Calculated properties

tetragonal K2InGaS4 [I-4, no. 82]
functional: DFT-PBEsol
calculated minimum direct band gap: 2.179 eV

CuIn2PSe2 [I-4m2], at 4 GPa
functional: DFT-HSE06
calculated minimum direct band gap: 1.030 eV

cubic Tl2SCl6 [Fm-3m, no. 225]
functional: DFT (LDA)
calculated minimum direct band gap: 1.999 eV

orthorhombic dipotassium diselenide (KSe) [Immm, no. 71]
functional: r²SCANh
calculated minimum direct band gap: 2.229 eV

rhombohedral aluminum monoxycarbide (Al2CO) [R-3m, no. 166]
functional: DFT-HSE06
calculated minimum direct band gap: 1.763 eV

monoclinic AlBiO3 [C2/m, no. 12], -1% biaxial strain in the (001) plane
functional: GW (G0W0@r²SCAN)
calculated minimum direct band gap: 4.456 eV

orthorhombic RbLiBr2 [Immm, no. 71], at 4.5 GPa
functional: DFT-HSE06
calculated minimum direct band gap: 5.629 eV

hexagonal platinum(IV) sulfide (PtS2) [P63mc, no. 186], -0.8% biaxial strain in the (0001) plane
functional: r²SCANh
calculated minimum direct band gap: 1.826 eV